{"compound": "La-doped polar orthorhombic HfO2 (Pca2₁) with La on 6.25% of cation sites and charge-compensating vacancies on 1.56% of O sites", "system": "(111) film at +2% biaxial strain, one quasi-random Hf30La2O63 cell, uniform polarization reversal with oxygen crossing the cation planes, through Pbcm", "method": "r2SCAN", "remark": "the same calculation in r2SCAN+rVV10 missed its lab check; real films switch at far lower fields", "intrinsic Ec from the steepest slope of the path (forward) [MV/cm]": 19.3, "backward intrinsic coercive field (maximum-slope estimate from the switching path) [MV/cm]": 18.1}
{"compound": "Ca-doped wurtzite ZnO with Ca on 25% of cation sites", "system": "(0001) film at -2% biaxial strain, one quasi-random Zn36Ca12O48 cell, uniform polarization reversal through the layered hexagonal structure", "method": "r2SCAN+rVV10", "remark": "this method missed its lab check; real films switch at far lower fields", "intrinsic Ec from the steepest slope of the path (forward) [MV/cm]": 45.2, "backward intrinsic coercive field (maximum-slope estimate from the switching path) [MV/cm]": 44.0}
{"compound": "polar orthorhombic (Pca21) Hf0.5Zr0.5O2 with Sr on 3.12% of the cation sites and compensating vacancies on 1.56% of the O sites", "system": "(001) film at -3% biaxial strain, one quasi-random Zr16Hf15SrO63 cell, uniform polarization reversal with oxygen crossing the cation planes, through Pbcm", "method": "PBEsol", "remark": "the same calculation in r2SCAN+rVV10 missed its lab check; real films switch at far lower fields", "intrinsic Ec from the steepest slope of the path (forward) [MV/cm]": 17.4, "backward intrinsic coercive field (maximum-slope estimate from the switching path) [MV/cm]": 20.0}